DFT results

crystal; space group; method; result
K3SrMg2Cl9; P-3m1; r2SCAN+rVV10 shifted to the HSE06 gap; "direct-transition absorption onset at α = 1 × 10⁴ cm⁻¹ 6.55 eV; calculated excess of the optical onset over the energy gap 0.44 eV; direct-transition absorption onset at α = 10 × 10⁴ cm⁻¹ 7.43 eV; direct contribution to the absorption coefficient at 589 nm 0.00 per μm; ideal PCE at 0.5 μm absorber thickness (direct transitions only) 0.0 %"
Cu10Ge3 (copper germanide); P6_3/m, hexagonal; DFT-r2SCAN; "colour parameter L* 84; a* 3; CIELAB b* (+ yellow, − blue) 8; CIELAB chroma C* 8"
NaLaEuH6; P3; DFT-r2SCAN; "Bader partial charge averaged over Na sites 0.84 e; Bader partial charge averaged over La sites 1.84 e; Bader partial charge averaged over Eu sites 1.46 e; Bader partial charge averaged over H sites -0.69 e"
IrZn; P-6m2; DFT-r2SCAN; "⟨V_Bader⟩(Ir) 17.0 Å3; ⟨V_Bader⟩(Zn) 10.6 Å3"
RbMnBr3; P63/mmc; r2SCAN+U+rVV10; "in-plane electron effective mass m*_ab 2.4 m_0; electron mass parallel to the c-axis 16 m_0"
BaDy2S4 (barium dysprosium sulfide); Pnma, orthorhombic; r2SCAN+rVV10; "electron occupation of the 5p subshell per barium atom 6.0; occupied Ba 5p band centre relative to the VBM -11.93 eV; electron occupation of the 5d subshell per dysprosium atom 1.8; electron occupation of the 3p subshell per sulfur atom 4.9; occupied S 3p band centre relative to the VBM -1.72 eV"
ZrVGa2; Pnma; DFT-r2SCAN; "Bader partial charge averaged over Zr sites 1.35 e; Bader partial charge averaged over V sites 0.43 e; Bader partial charge averaged over Ga sites -0.89 e"
CoRh6Pd intermetallic; C2/m, monoclinic; DFT-r2SCAN; "principal EFG component V_zz at the Co site 1.78 ×10²¹ V/m²; EFG asymmetry parameter η at the Co site 0.54; absolute value of the nuclear quadrupole coupling constant of cobalt 18.1 MHz; highest NQR transition frequency for Co 3.76 MHz; principal EFG component V_zz at the Pd site 1.01 ×10²¹ V/m²; EFG asymmetry parameter η at the Pd site 0.27"
CsNpTe2 (cesium neptunium telluride); P6_3/mmc, hexagonal; r2SCAN+rVV10; "nearest-neighbour Np–Te distance 3.18 angstrom; nearest-neighbour Cs–Te distance 3.79 angstrom"
RuRh4In5 intermetallic; P4/mmm, tetragonal; DFT-r2SCAN; "interband contribution to ε_2 at 3 eV 11; interband contribution to ε_2 at 5 eV 8.5"
KYbS2 (potassium ytterbium sulfide); R-3m, rhombohedral; DFT-r2SCAN; "colour parameter L* 42; a* 2; CIELAB b* (+ yellow, − blue) -10; CIELAB chroma C* 11"
CaRuIrB2 (calcium ruthenium iridium boride); I-4m2, tetragonal; DFT-r2SCAN; "3d-projected local density of states at the Fermi level per eV per calcium atom 0.21; 4d-projected local density of states at the Fermi level per eV per ruthenium atom 0.45; 5d-projected local density of states at the Fermi level per eV per iridium atom 0.27; 2p-projected local density of states at the Fermi level per eV per boron atom 0.18"